crystal & symmetry & method & result \\
\hline
Ca6 N1 Pb2 & Fm-3m, No. 225 & DFT-r2SCAN & nearest neighbours (Ca–N) 2.37 Å; nearest neighbours (Ca–Pb) 3.52 Å \\
Cs3KI4 & Cmmm & r2SCAN+rVV10 & nearest neighbours (K–I) 3.62 Å; nearest neighbours (Cs–I) 3.76 Å \\
In2 Zr1 & I4_1/amd, No. 141 & DFT-r2SCAN & nearest neighbours (In–In) 2.99 Å; nearest neighbours (Zr–In) 3.04 Å \\
Co2 Nb4 Ni1 Se12 & C2/m, No. 12 & r2SCAN+rVV10 & nearest neighbours (Ni–Se) 2.31 Å; nearest neighbours (Co–Se) 2.34 Å; nearest neighbours (Nb–Se) 2.52 Å \\
Tl2Sr2NpO6 & C2/m & DFT-r2SCAN & nearest neighbours (Np–O) 2.05 Å; nearest neighbours (Sr–O) 2.51 Å; nearest neighbours (Tl–O) 2.69 Å \\
HfZr2Ni3PdAs4 & Pm & DFT-r2SCAN & nearest neighbours (Ni–As) 2.35 Å; nearest neighbours (Pd–As) 2.52 Å; nearest neighbours (Zr–As) 2.62 Å; nearest neighbours (Hf–As) 2.73 Å \\
O12 Ra3 U4 & C2/m, No. 12 & r2SCAN+U & nearest neighbours (U–O) 2.15 Å; nearest neighbours (Ra–O) 2.96 Å \\
Ag4 In2 Mg3 & P-3m1, No. 164 & DFT-r2SCAN & nearest neighbours (Ag–Ag) 2.81 Å; nearest neighbours (Mg–Ag) 2.82 Å; nearest neighbours (Ag–In) 2.87 Å \\